Computed values

SiMe3Cl adsorbed on hydroxylated monoclinic ZrO2(001), with 7.5 bridging OH per nm², intact molecule, surface coverage 0.93 nm^-2
functional: rev-vdW-DF2//r2SCAN+rVV10
remark: not checked against measurements; at best metastable, as a reacted form is lower in r2SCAN+rVV10
adsorption energy, negative when adsorption is favourable: -0.54 eV

Ge–Ge bond-breaking reaction between OH⁻ and Ge(SiH3)2(OH)-GeH3, a cluster model for SiGe, in water, 3 additional explicit H₂O, etchant at 1 mol L⁻¹, associative reaction path
functional: ωB97M-V/SMD//B3LYP-D4
remark: this method missed its lab check; the change with temperature is unreliable; ωB97M-V's barriers for Ge and SiGe are far above those from measured etch rates
log₁₀(k_TST/s⁻¹) per bond (80 °C, [etchant] = 1 M): -1.2